Q: What does DFT-HSE06 give for the (11-20) surface of Ca2SnTe3 (P-3m1) (6.7 Å film)?
A: The calculated band gap is 0.59 eV.

Q: What does DFT (LDA) give for Sn substituting for Sb (site 2 of 4) in CdGa4Sb4Se (Cm) (1 in 12) (remark: doubtful: it includes the strain energy of another functional's geometry)?
A: The substitution energy is 0.70 eV.